Calculated properties

6 nm film of Ga24In12N36 doped with barium
functional: HSE06 configuration-coordinate curves, with band edges from PBE+U shifted to HSE06
electron-capture barrier energy: 0.109 eV

NiRuP in No. 189
functional: r²SCAN
average volume per atom: 11.6 A^3/atom

PtRhF5 in No. 74
functional: r²SCAN
ρ: 6.04 g cm⁻³
E_coh per atom: 3.71 eV atom⁻¹

LaNiGaGe2 in I4mm
functional: r²SCAN
average volume per atom: 18.7 A^3/atom

Sc3Si5-contacted silicon with 1/3 P occupancy of plane 1 at a doping level of 3×10²⁰/cm³
functional: r2SCAN
electron injection barrier: -0.135 eV
Fermi level depth in the slab's bands: 0.13 eV
log10 of ρc for the n-type contact: -9.48 Ω cm²

tetragonal CaWO4
functional: r²SCAN
calculated energy band gap: 4.60 eV

CrSi2 in No. 139, (0 0 1) face, no spin
functional: GGA-PBE
work function Φ: 4.41 eV
observed: CrSi2 (P6222): work function = 3.7 eV

B4O5S in P1
functional: r2SCAN+rVV10
average volume per atom: 12.7 A^3/atom

HO–Si(O)(O)–S–Si–SH dimers at +0.5% strain
functional: GGA-PBE
strain plus steric repulsion energy: 1.36 eV per dimer
ionization energy EI: 5.17 eV

Cu/Pd(100) system at a strain of −2%, a growth temperature of 289 K and a deposition flux of 0.001 monolayers/s
functional: GGA-PBE
terrace diffusion barrier: 0.634 eV
step-descent barrier: 0.487 eV

NbO2Br in No. 11, gap: HSE06
functional: the Bethe-Salpeter equation (on r2SCAN's bands, from HSE06's gap)
E_opt (lowest bright exciton, band gap from HSE06): 2.50 eV

Nd2MgTiO6 in No. 11, (1 2 -1) face, another cut
functional: r²SCAN
γ_surf: 1.32 J/m2